Calculated properties

Q: What does HSE give for NbMo2W (space group Ama2)?
A: The D(E) averaged from about 0.4 eV below to about 0.4 eV above E_F is 0.535 states/eV per atom, the highest Γ-point phonon frequency of the simulation cell is 288.6 cm⁻¹ and the excess enthalpy over a mechanical mixture of Pm-3n Nb3W and Pm-3n Mo3W is -46.98 meV per atom.